Computed values

orthorhombic Ta₂Mn₂Ir₃Rh (#69) by r2SCAN => D(E) averaged from about 0.2 eV below to about 0.2 eV above E_F 0.496 states/eV per atom, spin polarization near the Fermi level -34.80 %, maximum atom-resolved spin moment 3.745 μ_B
hexagonal titanium monotelluride (#187) by HSE06 => D(E) averaged from about 0.2 eV below to about 0.2 eV above E_F 0.186 states/eV per atom, Fermi-surface average of v_F 2.654 10⁵ m/s
orthorhombic Hf₂MgN (#63) by mBEEF => D(E) averaged from about 0.2 eV below to about 0.2 eV above E_F 0.512 states/eV per atom
PdAu2In (Fm-3m) by LAK => D(E) averaged from about 0.2 eV below to about 0.2 eV above E_F 0.343 states/eV per atom, Fermi-surface average of v_F 11.37 10⁵ m/s, energy relative to the P4/mmm phase 39.53 meV/atom
hexagonal Mn₂Ge (#194), +0.5% biaxial strain in the (0001) plane by r2SCAN+rVV10 => D(E) averaged from about 0.2 eV below to about 0.2 eV above E_F 0.495 states/eV per atom, spin polarization near the Fermi level -20.81 %, maximum atom-resolved spin moment 3.450 μ_B, strain energy per atom 0.734 meV/atom, mean in-plane normal stress in the tension-positive convention 1.438 GPa
tetragonal Ta₂Ru (#140) by vdW-DF-C09 => D(E) averaged from about 0.2 eV below to about 0.2 eV above E_F 0.975 states/eV per atom
rhombohedral Ba₂AgCu₂ (#166) by HSE06 (remark: doubtful) => D(E) averaged from about 0.2 eV below to about 0.2 eV above E_F 0.550 states/eV per atom
tetragonal Ag₂Au₃Zn (#123) by HSE06 => D(E) averaged from about 0.2 eV below to about 0.2 eV above E_F 0.226 states/eV per atom, isotropic shear modulus μ (Hill approximation) 26.24 GPa, Hill-averaged Young's modulus 73.27 GPa, C11 154.9 GPa, C12 82.56 GPa, C13 113.2 GPa
trigonal potassium silicide (#156) by LDA => D(E) averaged from about 0.2 eV below to about 0.2 eV above E_F 0.374 states/eV per atom, Fermi-surface average of v_F 3.720 10⁵ m/s
TaMo2CN2 (Cm) by HSE06 => D(E) averaged from about 0.2 eV below to about 0.2 eV above E_F 0.247 states/eV per atom
LaPd2B2C (I4/mmm) by r2SCAN+SOC => D(E) averaged from about 0.2 eV below to about 0.2 eV above E_F 0.338 states/eV per atom
hexagonal Ti₄ZnInO₂ (#187), +2.4% biaxial strain in the (10-10) plane by PBEsol => D(E) averaged from about 0.2 eV below to about 0.2 eV above E_F 0.666 states/eV per atom, strain energy per atom 12.01 meV/atom, mean in-plane normal stress in the tension-positive convention 5.972 GPa
tetragonal PtNiGe (#129) by LDA => D(E) averaged from about 0.2 eV below to about 0.2 eV above E_F 0.167 states/eV per atom
orthorhombic Zr₂PtPd (#65) by HISS => D(E) averaged from about 0.2 eV below to about 0.2 eV above E_F 0.769 states/eV per atom, Fermi-surface average of v_F 5.060 10⁵ m/s
hexagonal Ta₄GaSiN₂ (#187), on the lattice of V4GaSiN2 by LDA => D(E) averaged from about 0.2 eV below to about 0.2 eV above E_F 0.395 states/eV per atom
L12 TiIr₃, at 20 GPa by r2SCAN => D(E) averaged from about 0.2 eV below to about 0.2 eV above E_F 0.589 states/eV per atom, Fermi-surface average of v_F 5.325 10⁵ m/s